Simulation summary

[r²SCAN+rVV10] methylated a-SiO₂ representing SiOCH, with surface densities of 2.8 nm⁻² for Si-CH₃ and 1.4 nm⁻² for OH, full inhibitor layer of bis(dimethylamino)dimethylsilane (bound by SiMe2(NMe2)2 + H* → SiC4H12N* + C2H7N), 1.45 nm² slab cell, inhibitor loading 0.7 molecules/nm² (remark: another form might fill its gaps; one patch of a glass that a learned potential made; the slab may have a lower form): fractional coverage based on van der Waals radii = 0.26, diameter of the largest gap in the layer = 9.1 Å, average elevation of the molecules' outermost atoms above the surface = 3.2 Å